r2SCAN gives YPt₂In (space group P2₁/m) a unit cell dimension a of 5.680 Å, a b of 4.333 Å, a unit-cell edge length c of 6.985 Å, a calculated density of 12.21 g/cm³, an average distance from each atom to its closest neighbor of 2.821 Å and a cell angle beta (conventional cell) of 110.0 degrees.
rVV10 gives Sn incorporated on the Se sublattice in 1T-vanadium diselenide (1 of 18 replaced) a unit cell dimension a of 3.433 Å, a unit-cell edge length c of 6.150 Å, a mean dopant-site bond length (CN = 3) of 3.017 Å and a relative variation of the volume per atom of 0.538 %.
PBEsol predicts that Sc₄Au₃Cu (space group P4/mmm) has a unit cell dimension a of 3.321 Å, a unit-cell edge length c of 13.31 Å, a calculated density of 9.437 g/cm³, an average distance from each atom to its closest neighbor of 2.866 Å and an average nearest-neighbor distance around Au (CN = 8) of 2.898 Å.
r2SCAN predicts that I incorporated on the S sublattice in Cd₅STe₄ (space group I4̄m2) (1 of 5 replaced) has a unit cell dimension a of 4.594 Å, a unit-cell edge length c of 32.11 Å, a mean dopant-site bond length (CN = 4) of 3.125 Å and a relative variation of the volume per atom of 2.569 %.
r2SCAN gives Te substituting for Sb in InSb (space group P3m1) (1 in 18) a unit cell dimension a of 4.666 Å, a unit-cell edge length c of 7.564 Å, a mean dopant-site bond length (CN = 4) of 2.960 Å and a relative variation of the volume per atom of 1.276 %.
r2SCAN gives Li₃BiO₄ (space group P2/c) a unit cell dimension a of 5.186 Å, a b of 6.269 Å and a unit-cell edge length c of 5.277 Å.
PBEsol predicts that CdGa₄Bi₄S (space group Cm) has a unit cell dimension a of 7.677 Å, a b of 4.432 Å and a unit-cell edge length c of 18.02 Å.
r2SCAN+D3(BJ) predicts that Y incorporated on the Hf sublattice in hafnium triselenide (space group P2₁/m) (1 of 8 replaced) has a unit cell dimension a of 5.412 Å, a b of 3.738 Å, a unit-cell edge length c of 9.548 Å, a mean dopant-site bond length (CN = 8) of 2.897 Å and a relative variation of the volume per atom of 1.626 %.
r2SCAN predicts that Hf₃ZrBi₂P₂ (space group P3m1) has a unit cell dimension a of 3.846 Å, a unit-cell edge length c of 13.39 Å, a calculated density of 10.71 g/cm³, an average distance from each atom to its closest neighbor of 2.684 Å and a smallest interatomic separation of 2.569 Å.
r2SCAN predicts that BaCa₆Mg₂ (space group P4/mmm) has a unit cell dimension a of 5.418 Å and a unit-cell edge length c of 13.04 Å.
r2SCAN+rVV10 gives WMo₂VTe₈ (space group P6̄m2) a unit cell dimension a of 3.556 Å and a unit-cell edge length c of 28.24 Å.
r2SCAN predicts that Si substituting for Sb (site 2 of 2) in Al5As2Sb3 (space group Cm) (1 in 9) has a unit cell dimension a of 7.251 Å, a b of 21.09 Å, a unit-cell edge length c of 4.184 Å, a mean dopant-site bond length (CN = 4) of 2.445 Å and a relative variation of the volume per atom of -1.679 %.